Calculated properties

## Ru(EtCp)2 adsorbed on Ru(0001) precovered with 7.5 CO per nm², simulation cell of 1.59 nm² in the surface plane
r2SCAN+rVV10//rev-vdW-DF2 results
remark: the same calculation in rev-vdW-DF2 missed its lab check on clean surfaces
adsorbate binding energy (negative = attractive): -2.22 eV
ΔE_ads relative to the clean surface (positive = weaker adsorption): -0.39 eV

## CO on Ir(211) with 5.5 preadsorbed O atoms per nm², simulation cell of 1.09 nm² in the surface plane
RPBE//rev-vdW-DF2 results
remark: the same calculation in rev-vdW-DF2 missed its lab check on clean surfaces
adsorbate binding energy (negative = attractive): -1.65 eV
ΔE_ads relative to the clean surface (positive = weaker adsorption): 0.49 eV